Calculated properties

formula, space group, functional, result
Li₂PaSe₃, Immm, r²SCAN+rVV10, volume 22.9 Å^3/atom
Mg₃Ir₂In₃, P6̄2m, r2SCAN, ε′(633 nm) -15; ε″(633 nm) 14
ScMo2O7F, P2/c, r2SCAN, bulk-to-shear modulus ratio 2.17; longitudinal speed of sound 6.61 km s⁻¹; sound velocity vT (shear mode) 3.53 km s⁻¹; Debye sound velocity vD 3.94 km s⁻¹; characteristic Debye temperature Θ 499 K; minimal lattice thermal conductivity (k_min) 1.4 W/m-K
Ag2GaAlS4, I-4, r²SCAN shifted to the HSE06 gap, "ordinary refractive index at 589 nm 2.48; n (E ∥ c, λ = 589 nm) 2.43"
Na₂Ca₂OsO₆, C2/m, r2SCAN, formation enthalpy -2.11 eV atom⁻¹
Ba₃Au₃O, C2/m, r2SCAN, volume 30.4 Å^3/atom
LuRuGe, Pnma, r2SCAN, elastic shear modulus 51.9 GPa; modulus of elasticity in tension 139 GPa; lateral contraction ratio ν 0.34; crystallographic density Dx 10.8 g cm⁻³; bulk modulus of elasticity 142 GPa; universal elastic anisotropy (AU) 0.45
Ca₃AuIn₃Sn₂, P6̄2m, r2SCAN, mean Ca Bader volume 15.1 Å^3; mean Au Bader volume 30.2 Å^3; mean In Bader volume 26.8 Å^3; mean Sn Bader volume 38.9 Å^3
Rb3KZn2F9, P-3m1, HSE06, theoretical spin-resolved band gap (one channel) 7.76 eV
FeBrCl, Cmc2₁, r²SCAN+U+rVV10, hole density-of-states effective mass 9.7 m_0; valence band effective density of states Nv at 300 K 7.6e+20 cm^-3; VB1–VB2 splitting in the spin channel of the VBM 0.02 eV
K₃Ag₂PbCl₉, P3̄m1, r²SCAN+rVV10, σ_abs/V for a small spherical nanoparticle in water at λ = 400–700 nm 11 μm²/μm³; σ_abs/V for a small spherical nanoparticle in water at λ = 700–1350 nm 26 μm²/μm³
Hg₂BeTe₃, Cmc2₁, r²SCAN+rVV10, elastic shear modulus 19.7 GPa; modulus of elasticity in tension 52.0 GPa; lateral contraction ratio ν 0.32; crystallographic density Dx 7.36 g cm⁻³; bulk modulus of elasticity 48.2 GPa; universal elastic anisotropy (AU) 0.32